Simulation summary

crystal, symmetry, case, functional, remark, result
β-BiFeO3, Pnma, "gap: HSE06, wavelength: 496, thickness: 200", r2SCAN+U, -, calculated Kane energy parameter of the lowest vertical band-to-band transition 0.19 eV
CdGeTe2, Pnma, -, r2SCAN+rVV10, -, calculated Kane energy parameter of the lowest vertical band-to-band transition 0.37 eV
Ta2O3Br3, Pmmm, "gap: G0W0, wavelength: 589, thickness: 500", DFT (r2SCAN), -, calculated Kane energy parameter of the lowest vertical band-to-band transition 0.01 eV
Pr10K12Se3S20, P2, "gap: HSE06, wavelength: 589, thickness: 500", r2SCAN+rVV10, 4f levels left out, calculated Kane energy parameter of the lowest vertical band-to-band transition 0.30 eV
TiO2 (titanium dioxide), Pbcn, "gap: HSE06, wavelength: 589, thickness: 500", DFT (r2SCAN), -, calculated Kane energy parameter of the lowest vertical band-to-band transition 0.00 eV
PbZrO3, R3c, "gap: G0W0, wavelength: 589, thickness: 500", r2SCAN+rVV10, -, calculated Kane energy parameter of the lowest vertical band-to-band transition 3.34 eV
Rh2O3(II)-type ferric oxide, -, "gap: HSE06, wavelength: 193, thickness: 500", r2SCAN+U, -, calculated Kane energy parameter of the lowest vertical band-to-band transition 0.04 eV
SiF2 (silicon difluoride), Cmcm, -, DFT (r2SCAN), -, calculated Kane energy parameter of the lowest vertical band-to-band transition 3.33 eV
AuPt2ZrHfYSb4, I212121, -, DFT (r2SCAN), -, calculated Kane energy parameter of the lowest vertical band-to-band transition 0.57 eV
2H-cuprous ferrite, -, "gap: HSE06, wavelength: 589, thickness: 30", r2SCAN+U, -, calculated Kane energy parameter of the lowest vertical band-to-band transition 0.06 eV
Li2CaSi4S4, P-3m1, -, r2SCAN+rVV10, -, calculated Kane energy parameter of the lowest vertical band-to-band transition 1.60 eV
Ga2CsSbTe2, P-4m2, -, r2SCAN+rVV10, -, calculated Kane energy parameter of the lowest vertical band-to-band transition 1.58 eV
Be4Si11H21, P-1, -, DFT (r2SCAN), -, calculated Kane energy parameter of the lowest vertical band-to-band transition 0.00 eV
calcium metagermanate garnet, -, -, DFT (r2SCAN), -, calculated Kane energy parameter of the lowest vertical band-to-band transition 0.50 eV
SnZn3GeTe5, R3m, -, DFT (r2SCAN), -, calculated Kane energy parameter of the lowest vertical band-to-band transition 2.74 eV
GeV3O9, Cc, -, r2SCAN+U, -, calculated Kane energy parameter of the lowest vertical band-to-band transition 0.21 eV; calculated absorption onset relative to the band gap 0.12 eV; Δn at 589 nm 0.160; real refractive index (589 nm) 2.00
HfTiSn2O6, R3, -, DFT (r2SCAN), -, calculated Kane energy parameter of the lowest vertical band-to-band transition 0.60 eV
ZrScLi2Sb8O15N, C2, "gap: HSE06, wavelength: 589, thickness: 500", r2SCAN+rVV10, -, calculated Kane energy parameter of the lowest vertical band-to-band transition 0.20 eV
SrSb4Te6I2, C2221, -, DFT (r2SCAN), -, calculated Kane energy parameter of the lowest vertical band-to-band transition 0.58 eV
Mo6ThS8, R-3, "gap: G0W0, wavelength: 589, thickness: 100", DFT (r2SCAN), -, calculated Kane energy parameter of the lowest vertical band-to-band transition 0.35 eV
NbAlO3, P-6m2, -, r2SCAN+rVV10, -, calculated Kane energy parameter of the lowest vertical band-to-band transition 2.62 eV
AlSb (aluminum antimonide), -, -, DFT (r2SCAN), -, calculated Kane energy parameter of the lowest vertical band-to-band transition 17.59 eV
AlSbO4 (aluminum antimonate), Cmmm, "gap: G0W0, wavelength: 589, thickness: 500", DFT (r2SCAN), -, calculated Kane energy parameter of the lowest vertical band-to-band transition 0.00 eV
NbNaO2, P63/mmc, -, DFT (r2SCAN), -, calculated Kane energy parameter of the lowest vertical band-to-band transition 2.84 eV
Ga2GeTe, I-42d, "gap: HSE06, wavelength: 1550, thickness: 500", DFT (r2SCAN), -, calculated Kane energy parameter of the lowest vertical band-to-band transition 11.39 eV
ZnLa2O4, Pnma, -, DFT (r2SCAN), -, calculated Kane energy parameter of the lowest vertical band-to-band transition 0.57 eV
Ti2O3 (titanium(III) oxide), Pbcn, -, r2SCAN+U, -, calculated Kane energy parameter of the lowest vertical band-to-band transition 0.05 eV; calculated absorption onset relative to the band gap 0.06 eV; Δn at 589 nm 0.151; real refractive index (589 nm) 2.44
W15Te6Se10S14, P-6, -, DFT (r2SCAN), -, calculated Kane energy parameter of the lowest vertical band-to-band transition 0.00 eV
Mg2AsI6Br, C2/m, -, DFT (r2SCAN), -, calculated Kane energy parameter of the lowest vertical band-to-band transition 1.44 eV
CdZnSi2As4, I-4, -, DFT (r2SCAN), -, calculated Kane energy parameter of the lowest vertical band-to-band transition 4.45 eV
BaCuO2 (barium cuprate), Cmcm, -, r2SCAN+U, -, calculated Kane energy parameter of the lowest vertical band-to-band transition 0.00 eV; calculated absorption onset relative to the band gap 0.03 eV; Δn at 589 nm 1.238; real refractive index (589 nm) 2.37
FeNdBa2O6, Fm-3m, -, r2SCAN+U, 4f levels left out, calculated Kane energy parameter of the lowest vertical band-to-band transition 0.00 eV; calculated absorption onset relative to the band gap 0.34 eV; Δn at 589 nm 0.024; real refractive index (589 nm) 2.44